Computed values

MACE-MPA-0 (machine-learned potential) run on MoRu3Ni2 in Amm2, +2% uniaxial strain along [100] finished: ΔE vs. the undeformed cell = 6.069 meV/atom, uniaxial stress (tension positive) = 7.234 GPa
PET-OMat-S+D3(BJ) (machine-learned potential) run on Al4CO4 in Cmc21, +6.75% shear strain between [010] and [100] finished: ΔE vs. the undeformed cell = 10.85 meV/atom, τ = 4.105 GPa
rigid-ion Morse (force field) run on anticotunnite dilithium oxide, +1.5% equibiaxial strain in (100) finished: ΔE vs. the undeformed cell = 2.207 meV/atom, average in-plane normal stress (+ tensile, − compressive) = 2.899 GPa
MACE-MPA-0 (machine-learned potential) run on MoCo₄Pt in F-43m, (001) in-plane biaxial strain of +3%, no out-of-plane cell relaxation finished: ΔE vs. the undeformed cell = 29.03 meV/atom, average in-plane normal stress (+ tensile, − compressive) = 11.75 GPa
r2SCAN meta-GGA run on Ba₂ZnF₆ in I4/mmm, -1% equibiaxial strain in (110) finished: ΔE vs. the undeformed cell = 1.159 meV/atom, average in-plane normal stress (+ tensile, − compressive) = -0.939 GPa
r2SCAN+SOC run on Mg₃Pd₄Ga₂ in P-3m1, -1.2% equibiaxial strain in (0001) (remark: doubtful) finished: ΔE vs. the undeformed cell = 3.211 meV/atom
PET-OMat-S+D3(BJ) (machine-learned potential) run on C7H6ClNO4S in P-1, -1.5% uniaxial strain along [001], other dimensions held finished: ΔE vs. the undeformed cell = 0.112 meV/atom, uniaxial stress (tension positive) = -0.301 GPa
Stillinger-Weber (force field) run on zinc monosulfide (ZnS) in P6₃mc, under uniaxial strain of +1.2% in the [11-20] direction finished: ΔE vs. the undeformed cell = 0.520 meV/atom, uniaxial stress (tension positive) = 0.696 GPa
PET-OMat-S (machine-learned potential) run on Mn3Co5 in Pmm2, +3% biaxial strain in the (001) plane finished: ΔE vs. the undeformed cell = 12.61 meV/atom, average in-plane normal stress (+ tensile, − compressive) = 6.744 GPa
PET-MAD-S 1.6+D3(BJ) (machine-learned potential) run on Sb2Si3S9 in P63/m, -1% biaxial strain in the (0001) plane finished: ΔE vs. the undeformed cell = 0.906 meV/atom, average in-plane normal stress (+ tensile, − compressive) = -0.568 GPa
CHGNet 0.3.0 (machine-learned potential) run on Ag₈Li in P-3m1, under uniaxial strain of -2.25% in the [0001] direction finished: ΔE vs. the undeformed cell = 1.821 meV/atom, uniaxial stress (tension positive) = -1.583 GPa
GFN1-xTB (tight binding) run on Si4Ge3Sn in Pmm2, +3% biaxial strain in the (010) plane finished: ΔE vs. the undeformed cell = 17.76 meV/atom, average in-plane normal stress (+ tensile, − compressive) = 3.826 GPa
r2SCAN+D4 run on Mg₆SeS₂Te₃ in P31m, +1% equibiaxial strain in (0001) finished: ΔE vs. the undeformed cell = 1.310 meV/atom, average in-plane normal stress (+ tensile, − compressive) = 0.758 GPa
PET-OMAD-S (machine-learned potential) run on Sn₃Si₆C in Imm2, -0.5% equibiaxial strain in (001) finished: ΔE vs. the undeformed cell = 0.373 meV/atom, average in-plane normal stress (+ tensile, − compressive) = -0.574 GPa
r2SCAN meta-GGA run on CsGeO₆Cl in P312, +1.6% strain along the [11-20] axis, no transverse cell relaxation finished: ΔE vs. the undeformed cell = 1.876 meV/atom, uniaxial stress (tension positive) = 2.991 GPa
PET-OMat-S (machine-learned potential) run on Cd₅SSeTe₃ in R3m, +3% equibiaxial strain in (0001) finished: ΔE vs. the undeformed cell = 12.23 meV/atom, average in-plane normal stress (+ tensile, − compressive) = 1.922 GPa